DFT results

r2SCAN with HSE06 band edges gives ZrGe2 on InAlP2(001) (remark: this method failed a lab check: a barrier's change between two contacts on one III–V crystal; this method failed a lab check: a barrier's change between two nitrides or other such compounds on Si or Ge) an electron barrier of 0.936 eV and a hole barrier of 1.30 eV.